| Crystal | Case | Theory | Remark | Result |
|---|---|---|---|---|
| bare Ru(0001) surface | ordered monolayer of the sulfonic acid C8H18O3S (R-SO3H → RSO3* + ½ H2, R = octyl) | BEEF-vdW on rev-vdW-DF2 geometries | this kind of calculation missed its lab check | surface density that minimises the energy per adsorbed molecule (3.17, 3.97 and 4.54 compared) 3.97 molecules/nm² |
| bare monoclinic HfO$_{2}$($\bar{1}$11) substrate | ordered monolayer of the phosphonic acid C2H7O3P (R-PO(OH)2 → RPO3H* + H*, R = ethyl, H* on a surface anion) | optB88-vdW on rev-vdW-DF2 geometries | this kind of calculation missed its lab check; at one density or more, a proton has passed between the heads, so the equation gives their average form; at one density or more, protons moved, so the layer isn't quite the equation's product | surface coverage giving the lowest energy per molecule, out of 2.29 and 4.58 2.29 molecules/nm² |
| hydroxylated (0001) surface of α-Al$_{2}$O$_{3}$ with a bridging OH coverage of 15.3 per nm² | ordered monolayer of the aminosilane C22H49NSi (O-H* + R-SiMe2(NMe2) → O-SiMe2R* + HNMe2, R = octadecyl) | rev-vdW-DF2 | this kind of calculation missed its lab check | surface density that minimises the energy per adsorbed molecule (2.04, 2.56 and 3.41 compared) 2.56 molecules/nm² |
| bare Cu(111) surface | ordered monolayer of the alkyne C8H6 (R-C≡CH → RCC* + ½ H2, R = phenyl) | rev-vdW-DF2 | this kind of calculation missed its lab check | surface density that minimises the energy per adsorbed molecule (3.64, 4.55 and 5.21 compared) 4.55 molecules/nm² |